Fe1−xPtx (x = 0.508) (Fm-3m), random mixed crystal by r²SCAN -> mixing energy -276.1 meV/atom, interaction parameter -1.105 eV per shared site, net spin moment 1.71 μB/atom, density 14.99 g/cm³, volume above Vegard's law 2.5 %
ScxMn1−xSe (x = 0.75) (Fm-3m), random mixed crystal by r²SCAN -> mixing energy 10.5 meV/atom, interaction parameter 0.112 eV per shared site, density 5.18 g/cm³, volume above Vegard's law 0.1 %